DFT results

Compound	Case	Functional	Remark	Result
Ag in place of one Si atom 0.3 Å below the Ni/Si-terminated NiSi(111) surface	axes b < a < c	BEEF-vdW on rescaled rev-vdW-DF2 geometries	the same calculation in rev-vdW-DF2 missed its lab check on pure metals	formation energy of substitutional Ag on the Si site (referenced to the elemental solids) 0.82 eV; segregation energy ΔE_seg referenced to a like site 4.9 Å beneath the surface (negative values favour this site) -1.03 eV
reduced-density amorphous InGaZnO4 (ρ = 4.75 g cm⁻³)	H atom (of a hydroxyl; nearest O at 0.973 and 2.43 Å; its O has Ga at 1.92 Å (which has 4 O), In at 2.15 Å (5 O)) at interstitial H (charge +1; as a hydroxyl; nearest metals Ga at 2.6 Å, In at 2.8 Å, Ga at 2.9 Å, Zn at 3.0 Å and Zn at 3.4 Å)	HSE06 on r2SCAN geometries	such values missed their lab check, which had only other elements; a learned potential made the glass	C_Q(²H) 0.278 MHz; quadrupole asymmetry parameter η 0.03
isolated neutral S–Ag atom pair	lowest electronic state found, classical scattering by the repulsive part of the potential, by centre-of-mass energy	scalar-relativistic MP2	not checked against measurements	diffusion cross-section Q⁽¹⁾ at E = 100 eV 3.73 Å²; diffusion cross-section Q⁽¹⁾ at E = 300 eV 2.35 Å²; diffusion cross-section Q⁽¹⁾ at E = 1000 eV 1.25 Å²; diffusion cross-section Q⁽¹⁾ at E = 3000 eV 0.605 Å²
amorphous oxide of In and Ga in the atomic ratio 3:1	O atom (bonded to 3 In and 1 Ga; 2.94 Å from the defect) at an O vacancy holding two H (charge 0; as two H on metals; the missing O was bonded to 1 In and 2 Ga; nearest metals Ga at 1.8 Å, In at 2.2 Å, Ga at 2.5 Å, Ga at 2.9 Å and Ga at 3.5 Å)	r2SCAN	such values missed their lab check; a learned potential made the glass	¹⁷O QCC (C_Q) 2.80 MHz; quadrupole asymmetry parameter η 0.25